{"compound": "monoclinic potassium cyanide", "space_group": "Cc, No. 9", "experimental value": "KCN (cubic, Fm-3m): density 1.52 g/cm³", "method": "r2SCAN", "density [g/cm³]": 1.60, "energy above competing phases [meV/atom]": 123, "cohesive energy [eV/atom]": 4.79}